Crystal; Space group; measured; Functional; Result
Mn₂Fe₂PdZn; P4/nmm; -; r2SCAN meta-GGA; "density 8.10 g/cm³; energy above competing phases 51 meV/atom; cohesive energy 3.73 eV/atom; states at Fermi level 0.45 per eV per atom"
Cs₇Cu₂Bi₃; R3̄m; -; r2SCAN meta-GGA; "density 5.05 g/cm³; cohesive energy 1.99 eV/atom"
KLi(N₃)₂; C2/c; -; r2SCAN meta-GGA; "density 1.82 g/cm³; cohesive energy 4.06 eV/atom"
Sr₃La₂Hf₃O₁₂; P1; -; r2SCAN+rVV10; "density 7.30 g/cm³; energy above competing phases 67 meV/atom; cohesive energy 7.08 eV/atom"
Pt2HfGa; P63/mmc; -; r2SCAN meta-GGA; "density 15.59 g/cm³; energy above competing phases -52 meV/atom; cohesive energy 6.22 eV/atom; states at Fermi level 0.41 per eV per atom"
SiO₂; P6₁; "SiO2 (amorphous, fused quartz): density 2200 kg/m³ (298 K); SiO2 (α): cohesive energy 1851 kJ/mol (0 K, from formation enthalpies)"; r2SCAN meta-GGA; "density 2.01 g/cm³; energy above competing phases 12 meV/atom; cohesive energy 6.46 eV/atom"
Fe₂O₃; C2/m; Fe2O3 (R-3c): density 5.12 g/cm³ (given as specific gravity); r2SCAN+U+rVV10; "density 4.82 g/cm³; energy above competing phases 57 meV/atom"
Ba₃SiO₃; P4₂/mcm; -; r2SCAN meta-GGA; "density 5.26 g/cm³; energy above competing phases 53 meV/atom; cohesive energy 5.23 eV/atom"
GdAu; Cmcm; -; r2SCAN meta-GGA; "density 12.01 g/cm³; states at Fermi level 0.618 per eV per atom"
Li3Sr3W2N7; R-3m; -; r2SCAN meta-GGA; "density 4.74 g/cm³; cohesive energy 4.77 eV/atom"
MnTcO3; R3c; -; r2SCAN+U; "density 6.03 g/cm³; energy above competing phases 15 meV/atom"
ThNiP; I4₁md; -; BEEF-vdW; "density 9.60 g/cm³; states at Fermi level 0.61 per eV per atom"
CuPd₂Cl₆; C2/m; -; r2SCAN+rVV10; "density 3.94 g/cm³; energy above competing phases 35 meV/atom; cohesive energy 3.03 eV/atom"
CaPdIn₄; Cmcm; -; r2SCAN meta-GGA; "density 7.10 g/cm³; energy above competing phases 11 meV/atom; cohesive energy 3.16 eV/atom; states at Fermi level 0.32 per eV per atom"
β-BaZn2As2; I4/mmm; -; r2SCAN+rVV10; "density 6.13 g/cm³; energy above competing phases 27 meV/atom; cohesive energy 3.16 eV/atom"
Li2CO3; P63/mcm; Li2CO3 (monoclinic, C2/c): density 2.11 g/cm³ (298 K); r2SCAN meta-GGA; "density 2.54 g/cm³; energy above competing phases 47 meV/atom; cohesive energy 5.19 eV/atom"